Simulation summary

When NbSbO$_{4}$ (Pnna) is calculated with r2SCAN, the principal component of the electric field gradient at the niobium site is 9.29 ×10²¹ V/m², the quadrupole asymmetry parameter for niobium is 0.64, the Nb quadrupolar coupling magnitude is 71.9 MHz, the highest Nb NQR frequency is 11.6 MHz, the principal component of the electric field gradient at the antimony site is -33.8 ×10²¹ V/m² and the quadrupole asymmetry parameter for antimony is 0.39.
We ran r2SCAN on VRhPt$_{6}$ (P4/mmm) and found that its principal component of the electric field gradient at the vanadium site is -0.81 ×10²¹ V/m², its quadrupole asymmetry parameter for vanadium is 0.00, its V quadrupolar coupling magnitude is 1.02 MHz, its highest V NQR frequency is 0.218 MHz, its principal component of the electric field gradient at the rhodium site is -2.34 ×10²¹ V/m² and its quadrupole asymmetry parameter for rhodium is 0.00.
We ran r2SCAN on SnNb2O6 (R3m) and found that its principal component of the electric field gradient at the niobium site is 7.35 ×10²¹ V/m², its quadrupole asymmetry parameter for niobium is 0.34, its Nb quadrupolar coupling magnitude is 56.9 MHz and its highest Nb NQR frequency is 9.39 MHz.
We ran r2SCAN+rVV10 on Sr$_{3}$Al$_{2}$As$_{4}$ (Pnnm) and found that its principal component of the electric field gradient at the aluminum site is -1.04 ×10²¹ V/m², its quadrupole asymmetry parameter for aluminum is 0.57, its Al quadrupolar coupling magnitude is 3.69 MHz and its highest Al NQR frequency is 1.05 MHz.
When Y$_{3}$ReB$_{7}$ (Cmcm) is calculated with r2SCAN, the principal component of the electric field gradient at the rhenium site is -8.44 ×10²¹ V/m², the quadrupole asymmetry parameter for rhenium is 0.17, the Re quadrupolar coupling magnitude is 396 MHz and the highest Re NQR frequency is 118 MHz.
We ran r2SCAN on Pd3Pt4Cu (C2/m) and found that its principal component of the electric field gradient at the copper site is -0.70 ×10²¹ V/m², its quadrupole asymmetry parameter for copper is 0.88, its Cu quadrupolar coupling magnitude is 3.70 MHz and its highest Cu NQR frequency is 2.08 MHz.
When Na$_{2}$CeWN$_{4}$ (Pmn2$_{1}$) is calculated with r2SCAN, the principal component of the electric field gradient at the tungsten site is 29.7 ×10²¹ V/m² and the quadrupole asymmetry parameter for tungsten is 0.44.
When C10H11NOS (P-1) is calculated with r2SCAN+rVV10, the principal component of the electric field gradient at the oxygen site is -13.9 ×10²¹ V/m², the quadrupole asymmetry parameter for oxygen is 0.31, the O quadrupolar coupling magnitude is 8.61 MHz, the highest O NQR frequency is 2.54 MHz, the principal component of the electric field gradient at the nitrogen site is -8.17 ×10²¹ V/m² and the quadrupole asymmetry parameter for nitrogen is 0.17.
We ran r2SCAN+rVV10 on TlCuSbSe$_{3}$ (P2$_{1}$/m) and found that its principal component of the electric field gradient at the antimony site is 0.76 ×10²¹ V/m², its quadrupole asymmetry parameter for antimony is 0.53, its Sb quadrupolar coupling magnitude is 9.98 MHz and its highest Sb NQR frequency is 2.85 MHz.
We ran r2SCAN+rVV10 on CsHgScTe$_{3}$ (Cmcm) and found that its principal component of the electric field gradient at the cesium site is 5.13 ×10²¹ V/m², its quadrupole asymmetry parameter for cesium is 0.08, its Cs quadrupolar coupling magnitude is 0.426 MHz, its highest Cs NQR frequency is 0.091 MHz, its principal component of the electric field gradient at the scandium site is 2.39 ×10²¹ V/m² and its quadrupole asymmetry parameter for scandium is 0.20.
We ran r2SCAN on MgHfCu2 (P4/mmm) and found that its principal component of the electric field gradient at the magnesium site is -1.00 ×10²¹ V/m², its quadrupole asymmetry parameter for magnesium is 0.00, its Mg quadrupolar coupling magnitude is 4.83 MHz, its highest Mg NQR frequency is 1.45 MHz, its principal component of the electric field gradient at the hafnium site is 6.47 ×10²¹ V/m² and its quadrupole asymmetry parameter for hafnium is 0.00.
We ran r2SCAN on TiW$_{5}$ (Cmmm) and found that its principal component of the electric field gradient at the titanium site is 0.44 ×10²¹ V/m², its quadrupole asymmetry parameter for titanium is 0.41, its Ti quadrupolar coupling magnitude is 2.64 MHz and its highest Ti NQR frequency is 0.555 MHz.
We ran r2SCAN on Pt$_{2}$RhSb (P4/mmm) and found that its principal component of the electric field gradient at the rhodium site is -8.05 ×10²¹ V/m², its quadrupole asymmetry parameter for rhodium is 0.00, its principal component of the electric field gradient at the antimony site is 8.39 ×10²¹ V/m², its quadrupole asymmetry parameter for antimony is 0.00, its Sb quadrupolar coupling magnitude is 110 MHz and its highest Sb NQR frequency is 33.0 MHz.
We ran r2SCAN on TaNiCu$_{2}$ (Pmmn) and found that its principal component of the electric field gradient at the tantalum site is -13.0 ×10²¹ V/m², its quadrupole asymmetry parameter for tantalum is 0.94, its Ta quadrupolar coupling magnitude is 1000 MHz, its highest Ta NQR frequency is 194 MHz, its principal component of the electric field gradient at the nickel site is -2.66 ×10²¹ V/m² and its quadrupole asymmetry parameter for nickel is 0.64.
We ran r2SCAN+rVV10 on SrGa$_{2}$Te$_{4}$ (I422) and found that its principal component of the electric field gradient at the strontium site is 1.24 ×10²¹ V/m², its quadrupole asymmetry parameter for strontium is 0.00, its Sr quadrupolar coupling magnitude is 9.11 MHz, its highest Sr NQR frequency is 1.52 MHz, its principal component of the electric field gradient at the gallium site is 0.95 ×10²¹ V/m² and its quadrupole asymmetry parameter for gallium is 0.14.
We ran r2SCAN on AgIn4Ga5 (C2) and found that its principal component of the electric field gradient at the silver site is -1.69 ×10²¹ V/m² and its quadrupole asymmetry parameter for silver is 0.97.